Crystal; Symmetry; System; Functional; Net moment [μB/atom]
CsCl-type MnRh; -; (110) in-plane biaxial strain of +2.4%; PBEsol; 2.0
MnRh2Al3; P4/mmm, #123; (001) in-plane biaxial strain of -1.5%; r2SCAN; 0.4